Computed values

ωB97M-V//ωB97X-D3(BJ) gives gaseous Ru(iPrCp)2 (name: bis(isopropylcyclopentadienyl)ruthenium) (remark: not checked against measurements) an adiabatic ionization energy of 6.87 eV.